Calculated properties

cesium gold manganese chloride Cs2AuMnCl6 (P-3m1, No. 164) by PBEsol (remark: doubtful: it includes the strain energy of another functional's geometry) -> E_form -1.2 eV atom⁻¹
Ru-Co compound RuCo (R-3m, No. 166) by RPBE (remark: not the ground state; doubtful: it includes the strain energy of another functional's geometry) -> E_form 0.2 eV atom⁻¹
cesium niobium oxide CsNbO3 (R3m, No. 160) by PBE -> E_form -2.3 eV atom⁻¹
Co-Fe-Ni compound Co2Fe2Ni (I4mm, No. 107) by PBE -> E_form 0.0 eV atom⁻¹